Mg5AgGa2 (I4/mcm) by DFT (r2SCAN) => density 3.87 g/cm³, energy above competing phases 43 meV/atom, cohesive energy 2.26 eV/atom, states at Fermi level 0.37 per eV per atom
LaNi4Si (Cmmm), temperature: 1600 by PET-MAD, by classical dynamics at 300 K => linear thermal expansion at 300 K in dynamics under a universal potential 12.6 10⁻⁶/K